RPBE//rev-vdW-DF2 predicts that *MoCl5 → *MoCl4 + *Cl on Mo(110) predosed with oxygen to 10.7 atoms nm⁻² (A = 1.12 nm²) (remark: the layer rearranges into a higher form than its reference, and a lower one may exist; it may split as it lands; the layer has a lower arrangement that the search missed; further bonds break past the saddle) has an activation energy from the adsorbed reactant of 0.65 eV.